- tetragonal yttrium nickel silicide YNi₂Si₂ [I4/mmm]: PET-MAD-S 1.6 (machine-learned potential) lowest optical phonon frequency at Γ (imaginary shown as negative) 166.4 1/cm
- LiAgB2C2 [P-3m1]: MACE-MPA-0 (machine-learned potential) lowest optical phonon frequency at Γ (imaginary shown as negative) -78.95 1/cm